Simulation summary

crystal  system  method  remark  result
amorphous InGaZnO4 with a surface OH density of 6.9 nm⁻²  reaction O-InMe(dmp)* + H2O → O-In(OH)(dmp)* + CH4 (co-reactant's ligand exchange; following O-H* + InMe2(dmp) → O-InMe(dmp)* + CH4; the grafted In is bonded to two O of the surface; dmp = 3-dimethylaminopropyl), calculated in a cell of 1.16 square nanometers  r2SCAN+rVV10  this method missed its lab check on barriers; one patch of a glass that a learned potential made; the barrier may be largely the molecule's release from another site  activation energy E_a measured from the adsorbed state 1.53 eV; ΔE‡ relative to separated reactants 0.58 eV; transition-state energy relative to the adsorbed products 1.48 eV
phosphosilicate glass with one P to eight Si (modelled as Si32P4O74)  reaction Si-O + HBr → Si-Br + H-O of one molecule with one Si-O bond, at the bond with the lowest transition state found  PBE0-D3(BJ) on r2SCAN+rVV10 geometries  barely checked against measurements; the glass is a bond-switching model; probably about 0.2 eV too low, to judge by coupled cluster on molecules  barrier to reaction from the molecule's energetically most favourable state beside the bond 0.90 eV
H/Si(111) at a coverage of one H on every top-layer Si atom  etch step (*Si)GeCl3 + H2O(g) → *SiH + GeCl3(OH)(g) (H2O breaking the last Ge-Si back bond), computational cell spanning 1.15 nm² in the surface plane  HSE06-D3(BJ)//r2SCAN+rVV10  r2SCAN+rVV10 missed its lab check on barriers  E_a (from the adsorbed state) 2.55 eV; E(TS) − E(separated reactants) 2.32 eV; transition-state energy relative to the adsorbed products 1.91 eV
amorphous Si2N2O with 1.7 NH2, 3.4 OH and 3.4 NH per nm²  reaction N-H* + AsH3 → N-AsH2* + H2, 1.18 nm² cell  ωB97M-V//r2SCAN+rVV10  r2SCAN+rVV10 missed its lab check on barriers; its edge-sharing tetrahedra may be unusually reactive; one patch of a glass that a learned potential made; the slab has a lower form  activation barrier relative to the adsorbed state 2.39 eV; apparent barrier (transition state vs. separated reactants) 2.04 eV
AlN(10-10) with each surface Al terminated by one F and each surface N by one H  etch step *AlF + HCl(g) → *AlF-Cl + H (on 1 N) (HCl splitting its H-Cl bond), computational cell spanning 0.93 nm² in the surface plane  RPBE//r2SCAN+rVV10  not checked against measurements; a higher saddle may lie on the way  E_a (from the adsorbed state) 2.54 eV; E(TS) − E(separated reactants) 2.54 eV; backward barrier 1.18 eV
TMS-capped α-cristobalite SiO2(101) (2.4 OTMS/nm², 2.4 OH/nm²)  etch step (*O)Si(CH3)3 + HI(g) → (*O)SiI(CH3)2 + CH4(g) (HI replacing CH3), simulation cell with a 1.63 nm² cross-section parallel to the surface  r2SCAN+rVV10  this method missed its lab check on barriers  E_a from the adsorbed state 1.27 eV; energy of the transition state relative to the isolated reactants 1.11 eV; E_TS − E_products(ads) 2.34 eV; overall energy barrier, desorption included (largest energy rise from any state to any later state) 1.27 eV
a-Si3N4 with 4.3 NH2/nm² and 4.3 NH/nm²  reaction N-H* + RuCpEt(CO)2 → N-RuEt(CO)2* + CpH (RuCpEt(CO)2 = dicarbonyl(cyclopentadienyl)(ethyl)ruthenium), cell footprint 1.16 nm²  ωB97M-V//r2SCAN+rVV10  r2SCAN+rVV10 missed its lab check on barriers; a higher saddle may lie on the way; its edge-sharing tetrahedra may be unusually reactive; one patch of a glass that a learned potential made; the slab has a lower form  activation barrier relative to the adsorbed state 2.14 eV; apparent barrier (transition state vs. separated reactants) 1.27 eV
SiCO glass without hydrogen (carbon content 9 at.%, represented by Si42C10O64)  reaction Si-C + NH3 → Si-NH2 + H-C of one molecule with one Si-C bond, attack at Si with 3 O and 1 C nearest neighbors, breaking a typical 1.97 Å bond to C, which has 4 Si neighbors and bond angles of 100°, 110° and 111° with that bond  PBE0-D3(BJ) on r2SCAN+rVV10 geometries  barely checked against measurements; the glass is a bond-switching model; other bonds change too; probably about 0.2 eV too low, to judge by coupled cluster on molecules; includes the molecule's move from another atom, where it may react more easily  barrier to reaction from the molecule's energetically most favourable state beside the bond 1.87 eV
amorphous HfO2 with 6.7 OH per nm²  reaction O-H* + MoO2Cl2 → O-MoOCl2(OH)*, 1.19 nm² cell  rev-vdW-DF2//r2SCAN+rVV10  r2SCAN+rVV10 missed its lab check on barriers; a higher saddle may lie on the way; one patch of a glass that a learned potential made  activation barrier relative to the adsorbed state 0.37 eV; apparent barrier (transition state vs. separated reactants) -1.14 eV
β-ZrF4(100) plus one ZrF4 formula unit  ligand transfer F* + SiCl2(CH3)2 → Cl* + SiFCl(CH3)2, which hands Cl to the added Zr atom (originally bonded to 6 F), simulation cell with a 1.54 nm² cross-section parallel to the surface  r2SCAN+rVV10  this method missed its lab check on barriers  E_a from the adsorbed state 0.64 eV; energy of the transition state relative to the isolated reactants -0.04 eV; E_TS − E_products(ads) 0.89 eV; overall energy barrier, desorption included (largest energy rise from any state to any later state) 0.91 eV
H/Si0.5Ge0.5(100)-(2×1) at a coverage of one H on each dimer atom  etch step (*Ge)(*GeH)(*Si)Si(OH) + H2O(g) → (*Ge)(*GeH)Si(OH)2 + *SiH (H2O breaking the Si-Si back bond), central Si, starting bonds to O/Si/Ge/Ge = 1.66/2.36/2.40/2.47 Å, dissociation of the 2.36 Å bond, 1.22 nm² per cell  HSE06-D3(BJ)//r2SCAN+rVV10  r2SCAN+rVV10 missed its lab check on barriers; one random arrangement of the alloy  E_a (from the adsorbed state) 1.61 eV; E(TS) − E(separated reactants) 1.12 eV; backward barrier 1.46 eV
model native oxide of Cu: Cu2O(100), bridging OH coverage 5.6 per nm²  reaction Mo(cht)(CO)3 → C10H7MoO3* + H* (by C-H scission; Mo(cht)(CO)3 = tricarbonyl(cycloheptatriene)molybdenum), cell footprint 1.43 nm²  rev-vdW-DF2//r2SCAN+rVV10  r2SCAN+rVV10 missed its lab check on barriers  activation barrier relative to the adsorbed state 1.58 eV; apparent barrier (transition state vs. separated reactants) 0.81 eV